First-principles data

Formula  Space group  Case  Functional  Remark  log₁₀ ceq (dissolved S atoms per host atom, T = 100 °C)  log₁₀ ceq (dissolved S atoms per host atom, T = 400 °C)  log₁₀ ceq (dissolved S atoms per host atom, T = 800 °C)
Ru  P63/mmc  S trapped at a vacancy, vacancies in equilibrium, under 1 bar each of H2S and H2, if no compound forms  r²SCAN+rVV10 on rescaled r²SCAN geometries  not checked against measurements  -26.7  -15.3  -9.9